HgTaS<sub>2</sub> in R-3m
functional: PET-MAD-S 1.6 (machine-learned potential)
E<sub>form</sub>: -0.89 eV/atom

spinel zinc indate in Fd-3m, Ge<sub>In</sub> center, 12.5% Ge
functional: DFT-PBE
theoretical largest gap near E<sub>F</sub>: 0.897 eV
theoretical E<sub>gap</sub> (HOMO-LUMO): 0.000 eV

cubic sodium bismuthide, (110) surface plane, 13.4 Å film
functional: DFT-r2SCAN
remark: doubtful: it includes the strain energy of another functional's geometry
specific surface energy: 0.42 J/m²

Zr<sub>2</sub>Hf<sub>2</sub>Te<sub>5</sub>Se<sub>3</sub>, atomically thin sheet
functional: DFT-PBEsol
nearest-neighbor distance averaged over all atoms: 2.741 Å
geometric thickness (center to center of the outermost atoms): 3.748 Å
cell parameter a: 3.794 Å
b: 13.28 Å
mean nearest-neighbour (NN) distance of tellurium for a coordination number of 3: 2.876 Å